DFT results

A (11-20) slab of yttrium silver sulfide (YAgS2) (space group P3m1, trigonal) (d_slab = 6.0 Å) was studied in vdW-DF3-opt1, where its valence band maximum below the vacuum level equals 5.25 eV.

Within LDA, the (11-20) surface of Mg2Zn3STe4 (space group R3m) (6.4 Å film) is found to have a valence band maximum below the vacuum level of 5.42 eV.

an In5PAs3Sb(100) slab (space group Imm2, orthorhombic) (d_slab = 8.7 Å) was studied in HSEsol, where its valence band maximum below the vacuum level equals 5.10 eV.

an InAl3P2As2(11-20) slab (space group R3m, rhombohedral) (d_slab = 10.0 Å) was studied in vdW-DF3-opt1, where its valence band maximum below the vacuum level equals 5.53 eV.

Within HISS, a Pb5SSe3Te(010) slab (space group Cm, monoclinic) (d_slab = 4.3 Å) is found to have a valence band maximum below the vacuum level of 5.30 eV.

Within PBEsol, a scheelite calcium tungstate(101) slab (d_slab = 14.2 Å) is found to have a valence band maximum below the vacuum level of 6.17 eV.

Within GAM, the (010) surface of Mg6SSe5 (space group C2/m) (17.2 Å film) is found to have a valence band maximum below the vacuum level of 4.97 eV.

a RuAsSe(100) slab (space group P2_1/c, monoclinic) (d_slab = 11.2 Å) was studied in revTPSS, where its valence band maximum below the vacuum level equals 5.02 eV.

The (100) surface of CsCaBr3 (space group Cmcm) (6.4 Å film) was studied in PBEsol, where its valence band maximum below the vacuum level equals 4.93 eV.

The (11-20) surface of HgGaSbTe (space group R3m) (6.6 Å film) was studied in LDA, where its valence band maximum below the vacuum level equals 5.11 eV.

Within r2SCAN, a (100) slab of cadmium mercury zinc selenide (CdHg2Zn2Se5) (space group Imm2, orthorhombic) (d_slab = 8.3 Å) is found to have a valence band maximum below the vacuum level of 5.60 eV.

Within N12-SX, a (110) slab of strontium platinum hydride (Sr2PtH6) (space group Cmce, orthorhombic) (d_slab = 10.2 Å) is found to have a valence band maximum below the vacuum level of 4.24 eV.

Within LDA, the (100) surface of SiSn (space group Pmna) (6.3 Å film, hydrogen-capped) is found to have a valence band maximum below the vacuum level of 4.75 eV.

Within PBEsol, a (010) slab of magnesium cadmium selenide (Mg2CdSe3) (space group Cc, monoclinic) (d_slab = 19.0 Å) is found to have a valence band maximum below the vacuum level of 6.17 eV.

Within r2SCAN, an In5N2PAs2(11-20) slab (space group R3m, rhombohedral) (d_slab = 7.9 Å) is found to have a valence band maximum below the vacuum level of 5.28 eV.

a NaLiSeO4(100) slab (space group I-4, tetragonal) (d_slab = 5.3 Å) was studied in PBEsol, where its valence band maximum below the vacuum level equals 6.60 eV.